{"formula": "Sc3SeS2", "sg": "Immm", "xc": "DFT (r2SCAN)", "nearest neighbours (Sc–S) [Å]": 2.57, "nearest neighbours (Sc–Se) [Å]": 2.65}
{"formula": "Li3TlTiS4", "sg": "P-43m", "case": "Co on Li's site", "xc": "r2SCAN+rVV10 with HSE06 band edges", "remark": "further charges may be stable", "unpaired electrons (charge +1)": 3, "unpaired electrons (charge 0)": 2, "unpaired electrons (charge -1)": 1}
{"formula": "K2OHBr", "sg": "P21/m", "case": "vacancy on the K sublattice (VK), crystallographic site 2e, x/a = 0.2, y/b = 0.25, z/c = 0.38", "xc": "r2SCAN with HSE06 band edges", "remark": "further charges may be stable", "emission width at 300 K (electron capture at charge 0) [eV]": 0.62}
{"formula": "InPdHo (11-20) surface", "sg": "P-62m", "case": "top layer 2 In, then 3 Pd and, on the other side, top layer In, then 2 Ho", "xc": "DFT (r2SCAN)", "mean surface energy [J/m²]": 1.32, "mean tensile surface stress averaged over directions [N/m]": 1.0}
{"formula": "Ir5Sr2B4 (010) surface", "sg": "Fmmm", "case": "top layer a half-occupied layer of Sr2Ir, then 2 B", "xc": "DFT (r2SCAN)", "surface energy [J/m2]": 1.55}
{"formula": "ordered LiTa0.25Nb0.75O3", "sg": "R3", "case": "W on the Ta site (WTa)", "xc": "hybrid DFT (HSE06)", "remark": "further charges may be stable", "transition level above valence band (+1/0) [eV]": 4.16, "transition level below conduction band (+1/0) [eV]": 0.95, "transition level above valence band (0/-1) [eV]": 4.29, "transition level below conduction band (0/-1) [eV]": 0.82}
{"formula": "GaCoFeTa (100) surface", "sg": "F-43m", "case": "top layer a half-occupied layer of FeCo, then TaGa", "xc": "DFT (r2SCAN)", "outer atoms move out from slab middle (Co) [Å]": -0.15, "outer atoms move out from slab middle (Fe) [Å]": 0.01}
{"formula": "RuNb2B2 (001) surface", "sg": "P4/mnc", "case": "top layer a half-occupied layer of Nb, then Ru", "xc": "DFT (r2SCAN)", "surface energy [J/m2]": 3.68}